Calculated properties

Cu2CdGeTe2Se2 (space group C2) | r²SCAN+rVV10 | rms vibrational amplitude of copper along a single axis at T = 0 K: 0.054 angstrom | rms vibrational amplitude of cadmium along a single axis at T = 0 K: 0.047 angstrom | rms vibrational amplitude of germanium along a single axis at T = 0 K: 0.042 angstrom | rms vibrational amplitude of tellurium along a single axis at T = 0 K: 0.040 angstrom | rms vibrational amplitude of selenium along a single axis at T = 0 K: 0.044 angstrom
arsenopyrite-type IrN2 | r2SCAN meta-GGA | dE_g/dT at 300 K: -0.22 meV/K | zero-point renormalization of the band gap: -97 meV | vibrational correction to the energy gap at 300 K including zero-point motion: -134 meV | band gap shift ΔEg at 300 K relative to 0 K: -37 meV | average high-frequency dielectric constant ε∞: 16.40
γ-Ni | r2SCAN meta-GGA | vibrational free energy at 50 K: 39 meV atom⁻¹ | vibrational free energy at 100 K: 38 meV atom⁻¹ | vibrational free energy at 200 K: 25 meV atom⁻¹ | vibrational free energy at 298 K: 2 meV atom⁻¹ | vibrational free energy at 600 K: -109 meV atom⁻¹ | vibrational free energy at 1000 K: -316 meV atom⁻¹
GaH2P3O10·2H2O (space group P2/c), electrons | r²SCAN + spin-orbit coupling | thermoelectric power at 300 K and a carrier density of 1e+18 cm⁻³: -407 uV/K | thermoelectric power at 300 K and a carrier density of 1e+19 cm⁻³: -216 uV/K | thermoelectric power at 300 K and a carrier density of 1e+20 cm⁻³: -70 uV/K
ordered Hf0.25Zr0.75O2 (space group P-1) | r2SCAN meta-GGA | root-mean-square displacement of hafnium atoms along a at 298 K: 0.054 angstrom | rms vibrational amplitude of Hf in the b direction at 298 K: 0.053 angstrom | root mean square atomic displacement (Hf, ∥ c, 298 K): 0.052 angstrom | root-mean-square displacement of zirconium atoms along a at 298 K: 0.055 angstrom | rms vibrational amplitude of Zr in the b direction at 298 K: 0.054 angstrom | root mean square atomic displacement (Zr, ∥ c, 298 K): 0.053 angstrom
ZrS2 (space group P63mc), S 2p core level, reference: 2H-TaS2, in space group 194 | r2SCAN meta-GGA | binding energy with respect to the top of the valence band: 160.40 eV | binding energy shift ΔEB: -0.41 eV | initial-state contribution to the core-level shift: -0.89 eV | screening contribution to the core-level shift: 0.48 eV
P2-NaCoO2 (space group P63/mmc) | r²SCAN+U | frequency of the highest polar LO mode: 680 1/cm
Pb6S5 (space group C2/m) | r²SCAN+rVV10 (remark: has imaginary modes; without LO-TO splitting) | highest Γ-point phonon frequency: 233 1/cm
Y3FeO6 (space group Cmc2_1), evaluated at temperature T = 300 K | r²SCAN+U | frequency at 50% cumulative lattice thermal conductivity: 67 1/cm | frequency at 90% cumulative lattice thermal conductivity: 169 1/cm
orthorhombic MnFeP (space group Pnma) | r2SCAN meta-GGA | root-mean-square displacement of manganese atoms along a at 298 K: 0.075 angstrom | rms vibrational amplitude of Mn in the b direction at 298 K: 0.072 angstrom | root mean square atomic displacement (Mn, ∥ c, 298 K): 0.066 angstrom | root-mean-square displacement of iron atoms along a at 298 K: 0.059 angstrom | rms vibrational amplitude of Fe in the b direction at 298 K: 0.056 angstrom | root mean square atomic displacement (Fe, ∥ c, 298 K): 0.056 angstrom
CuSbF7 (space group Imma) | r2SCAN meta-GGA | volume: 15.7 Å³ per atom
BSeF (space group R3m), at 600 K | r²SCAN+rVV10 | frequency at 50% cumulative lattice thermal conductivity: 70 1/cm | frequency at 90% cumulative lattice thermal conductivity: 150 1/cm
GdGaGe2O7 (space group P21/c) | r2SCAN meta-GGA | Gd-projected mean phonon frequency: 132 1/cm | Ga-projected mean phonon frequency: 244 1/cm | Ge-projected mean phonon frequency: 303 1/cm | O-projected mean phonon frequency: 474 1/cm
RhSi3P3 (space group P21) | r2SCAN meta-GGA | largest longitudinal piezoelectric stress constant: 0.04 C m⁻² | largest longitudinal piezoelectric charge coefficient: 0.2 pC/N | max. shear d coefficient: 0.9 pC/N | magnitude of the hydrostatic piezoelectric coefficient dh: 0.2 pC/N | piezoelectric voltage constant g33 maximized over crystal orientation: 1.3 mV m/N | highest electromechanical coupling constant K² (thickness mode): 0.0 %
BaCa2Sb2 (space group P-3m1), evaluated at temperature T = 300 K | r²SCAN+rVV10 | phononic part of the thermal conductivity for heat flow along the crystallographic a axis: 3.3 W m-1 K-1 | lattice thermal conductivity along the b axis: 3.3 W m-1 K-1 | κL,c: 3.6 W m-1 K-1
MgMnN2 (space group R-3m), evaluated at temperature T = 300 K | r2SCAN meta-GGA | wavenumber below which modes carry 50% of the heat in a polycrystal with 100 nm grains: 206 1/cm | wavenumber below which modes carry 90% of the heat in a polycrystal with 100 nm grains: 391 1/cm